DFT-r2SCAN predicts that V_O–S complex near the a-SiO2/a-InGaZnO4 interface (6.4 Å from interface 1 on the amorphous InGaZnO4 side) (remark: one site in one model; shallow levels aren't counted; the passivant doesn't stay bonded at the defect; includes a wider rearrangement of the stack; a more oxidized form may be more stable) has a stable charge with the Fermi level at the VBM of amorphous InGaZnO4 of 6 e and a stable charge with the Fermi level at the CBM of amorphous InGaZnO4 of 0.00 e.